| Crystal | Case | Functional | Remark | Energy of the transition state relative to the neutral passivated site alone and an electron at the conduction edge of Si0.5Ge0.5 [eV] |
|---|---|---|---|---|
| Si DB (back-bond neighbors: 1 Ge, 1 O, 1 Si) near the SiO₂/strained Si₀.₅Ge₀.₅(001) interface (in-plane lattice constant of Si) | 0.7 Å into the Si0.5Ge0.5 from interface 2, total charge -1, reaction: Si-H → bare Si + H in a nearby bond | HSE06 hybrid DFT | one path at one site in one model; more than one step, with one saddle converged; this method missed its lab check | 3.01 |